DFT results

Ru(dmpd)2 adsorbed on Ru(0001) precovered with 5.0 H per nm², 1.59 nm² cell, dmpd: 2,4-dimethylpentadienyl; rev-vdW-DF2 (remark: the search may have missed a lower arrangement of the layer); sum of net atomic Bader charges over the adsorbate 0.19 e; Δφ on adsorption -1.52 eV; highest unscaled harmonic adsorbate frequency ω_max 3130 cm^-1